First-principles data

Crystal & Space group & Case & Method & Calculated bandgap energy [eV] \\
\hline
Sr3NiN2O & P4/mmm & +1.5% biaxial strain in the (001) plane & HSE06 hybrid DFT & 2.6 \\
Pt5PdS12 & #12 & - & rev-vdW-DF2 & 0.5 \\